Simulation summary

Calculations on a nanosheet of ordered CrICl0.5Br1.5 (in-plane strain: -0.5%, biaxial) with SCAN yield a largest spin moment on one atom of 3.017 μB.